Computed values

Calculations on the (100) surface of YPt5Al2 in I4/mmm (8.1 Å film) with DFT-HSE06 (remark: doubtful: it includes the strain energy of another functional's geometry) yield a surface energy per unit area of 1.84 J m⁻². Calculations on a Ru substitutional on Ta (6-fold site) in orthorhombic LiSrHTa<sub>2</sub>O<sub>7</sub> in Ama2 (25% Ru-doped) with TASK (remark: doubtful: differences from other cells or methods may come from unequal k-meshes, smearings or other settings) yield a largest local spin magnetic moment μ<sub>spin</sub> of 2.076 μ_B. With DFT-HSE06, we obtain for an Ir substitutional on Zr in tetragonal ZrS in P4/nmm (on 1 of 16 sublattice sites) (remark: doubtful: the cells may differ in a second way, such as a distortion that only some of them made, so their differences needn't come from the stated change) a density of states N(E) averaged over approximately E<sub>F</sub> ± 0.4 eV of 0.394 states/eV per atom. Calculations on a Nb substitutional on Zn in rhombohedral InGaZnO<sub>4</sub> in R3m (on 1 of 4 sublattice sites) with r²SCAN+rVV10 yield a substitution energy of 0.87 eV.